We ran MS0 on Zr4SnSiGe2 (#8) (remark: doubtful: it includes the strain energy of another functional's geometry) and found that its formation energy referenced to the Pmc21 phases of Zr2SiGe and Zr2SnGe is 8.081 meV atom⁻¹.